A surface Hf atom (bonded to 6 O, and to O of the adsorbate; 1.6 Å below the adsorbate-free surface's top heavy atom) beside the adsorbed product of the step O-H* + O-Zr(OH)3* → (O)2Zr(OH)2* + H2O (earlier: ZrCl4 binds at O-H and loses Cl as HCl, then H2O replaces the grafted group's Cl with OH, releasing HCl (three times)) on OH-terminated m-HfO2(-111) (terminal OH: 2.3 nm⁻², bridging OH: 2.3 nm⁻²) (at a coverage of 0.76/nm²) was studied in HSE06 ΔSCF on r2SCAN+rVV10 geometries (remark: its lab check passed, but had no case like this; its calibration, in a metal, may not carry over; the product may have lower forms; less sure for a transition metal in a compound), where its BE(Hf 4f7/2) relative to E_vac of the surface prior to adsorption (single-line experimental calibration) equals 21.61 eV.